HSE06 predicts that As on Al's site in wurtzite AlN (P63mc) (charge -1, spin 1/2, about Cs symmetry, nucleus: N with 3 Al at 1.82 to 1.83 Å, 2.49 Å from the atom with the most spin) (remark: this charge is never the stable one) has an isotropic ¹⁴N hyperfine coupling a of 56.8 MHz, an axial ¹⁴N hyperfine coupling b (A∥ = a + 2b) of 9.96 MHz, a quadrupole coupling eQVzz/h of ¹⁴N of 0.67 MHz, a field-gradient asymmetry η of 0.21, a net spin on the atom (in its Voronoi cell) of 0.208 electrons and a net s spin on the atom (in its PAW sphere) of 0.021 electrons.
PBE0-D3(BJ) predicts that the gas-phase reaction WO2F2 → WOF2 + O has a W-O distance to the leaving ligand in the reactant of 1.687 Å, a total Wiberg-Mayer bond order to the leaving ligand of 1.84, a relaxed force constant of the bond that breaks of 952 N/m, a Bader charge on the leaving ligand in the reactant of -0.88 e and an electronic dissociation energy to unrelaxed fragments of 753 kJ/mol.
scalar-relativistic CCSD(T) gives the Ge–I pair (neutral atoms, isolated) (lowest electronic state found, head-on collision, by centre-of-mass energy) (remark: not checked against measurements) a distance of closest approach (at 1 eV) of 1.940 Å, a distance of closest approach (at 3 eV) of 1.857 Å, a distance of closest approach (at 10 eV) of 1.680 Å, a distance of closest approach (at 30 eV) of 1.447 Å, a distance of closest approach (at 100 eV) of 1.152 Å and a distance of closest approach (at 300 eV) of 0.905 Å.
ωB97X-D3(BJ) gives gaseous norbornadiene⁺ (doublet, cation of: bicyclo[2.2.1]hepta-2,5-diene) a zero-point energy of 3.526 eV.